## monoclinic HfO2 (P21/c), In on Hf's site next to Sc on Hf's site, charge -1, spin 1/2, about C1 symmetry, nucleus: Hf with 7 O at 2.02 to 2.28 Å, 4.63 Å from the atom with the most spin
r²SCAN on HSE06 geometries results
remark: a lower, rearranged state exists
net spin on the atom (in its Voronoi cell): 0.002 electrons